Simulation summary

Q: What does HSE06, with r²SCAN's spin-orbit correction give for ilmenite NaBiO₃?
A: The theoretical energy gap of the photodiode's absorbing layer is 2.68 eV.